At the DFT (r2SCAN) level, Sn4C5 (space group I4/m) shows a volumetric mass density of 6.844 g/cm³, an average nearest-neighbor distance of 2.255 Å, a cell length a of 7.424 Å, a c of 4.710 Å and an average nearest-neighbor distance at the 6-coordinate Sn site of 2.328 Å.
At the PET-MAD-S 1.6 (machine-learned potential) level, KAlS2 (space group No. 5) shows a formation energy per atom of -1.5 eV/atom.
According to DFT (r2SCAN), Lu4HfZrN6 (space group No. 12) has a volumetric mass density of 11.51 g/cm³, an average nearest-neighbor distance of 2.305 Å, a cell length a of 17.18 Å, a b of 3.290 Å, a c of 5.702 Å and a conventional unit-cell parameter β of 109.4 degrees.
At the rVV10 level, HfZrSe2Te2 (space group Cm) (+3% biaxial strain in the (100) plane) shows a lowest ω_opt(Γ) (< 0 if imaginary) of 53.26 1/cm.
According to HISS, Zr3Cu4Ge2 (space group No. 189) has an electronic density of states near the Fermi level (within about 0.2 eV) of 0.287 states/eV per atom.
According to DFT (PBEsol), VN (space group P-62m) (on the lattice of TiN) has a lowest ω_opt(Γ) (< 0 if imaginary) of 219.4 1/cm.
According to vdW-DF-C09, Pd7In (space group No. 225) (remark: doubtful) has an electronic density of states near the Fermi level (within about 0.2 eV) of 1.383 states/eV per atom.
At the DFT (PBEsol) level, CrIr3 (space group No. 221) (+3% uniaxial deformation along [111]) shows a lowest ω_opt(Γ) (< 0 if imaginary) of 107.4 1/cm.